CsInSe2 (Pbca), temperature: 300
functional: Boltzmann equation in PET-MAD, on a structure that the potential relaxed and DFT didn't
mean lattice thermal conductivity at 300 K by the Boltzmann equation in a learned potential: 0.37 W/(m K)
lattice thermal conductivity in its best direction at 300 K by the Boltzmann equation in a learned potential: 0.50 W/(m K)
lattice thermal conductivity in its worst direction at 300 K by the Boltzmann equation in a learned potential: 0.26 W/(m K)
ratio of the best direction's lattice thermal conductivity to the worst's at 300 K by the Boltzmann equation in a learned potential: 1.93
mean lattice thermal conductivity with one isotope of each element at 300 K by the Boltzmann equation in a learned potential: 0.37 W/(m K)
mean width of the phonons, as a share of their frequency, at 300 K by the Boltzmann equation in a learned potential: 5.15 %

BeO6Ta2 (P42/mnm)
functional: DD-r²SCANH with spin-orbit coupling
excess of the least direct gap over the band gap by DD-r2SCANH: 0.00 eV

TiMoRe2 (P4/mmm)
functional: DFT (r2SCAN)
bulk modulus: 289 GPa

silicon carbide (P6cc)
functional: DFT (r2SCAN)
static dielectric constant: 8.5
lab value: SiC (4H, P63mc): static permittivity 9.8 (300 K)

K2Sc2Se3 (R-3m), spin-orbit: if heavy
functional: DFT (r2SCAN)
resistivity at 300 K of a square wire 8 nm wide in r2SCAN, with any correction for spin-orbit coupling: 43.3 μΩ cm

Cu2LaO4 (C2/c)
functional: hybrid DFT (HSE06)
remark: without scattering by spins
lattice thermal conductivity along a at 300 K by the Boltzmann equation in HSE06: 10.69 W/(m K)
lattice thermal conductivity along b at 300 K by the Boltzmann equation in HSE06: 13.42 W/(m K)
lattice thermal conductivity along c at 300 K by the Boltzmann equation in HSE06: 10.63 W/(m K)
mean lattice thermal conductivity with one isotope of each element at 300 K by the Boltzmann equation in HSE06: 11.46 W/(m K)
lattice thermal conductivity in its best direction at 300 K by the Boltzmann equation in HSE06: 13.42 W/(m K)

Bi6RuO12 (P-1)
functional: DFT (r2SCAN)
formation energy: -1.21 eV/atom

Hf7O16Si (P1)
functional: r²SCAN+rVV10
formation energy: -3.68 eV/atom